pristine Co(0001), C atom (in C5MoO5; bonded to O and Mo, and to Co of the surface) of reacted Mo(CO)6 (split into C5MoO5 (on Co) and CO (on Co)), θ = 1.19 nm⁻²
functional: r2SCAN on r2SCAN+rVV10 geometries
remark: other products may be lower
Bader charge on C in the ground state: 0.54 e
final-state Bader charge of C, including the core-hole charge: -0.13 e
adsorbate's uptake of Bader electrons in response to core ionisation (overstates the charge transfer): 0.96

monoclinic HfO₂ (space group P21/c) in which aluminum substitutes for 12.5% of the cations, filling one by one consecutive cation layers normal to b of the polar phase, and 3.12% of the oxygen sites are left empty to compensate, Hf₂₈Al₄O₆₂ supercell, zero stress
functional: r2SCAN+rVV10
remark: not checked against measurements
energy relative to the polar orthorhombic Pca2_1 phase: -41.9 meV per formula unit